Computed values

Crystal & Space group & Case & Functional & Mean-field Néel temperature by linear response [K] \\
\hline
rhombohedral VPS3 & R-3 & - & r²SCAN linear response, mean field & 900 \\
monoclinic Fe2OBr4 & C2/m & transition: Néel & r²SCAN linear response, mean field & 1122 \\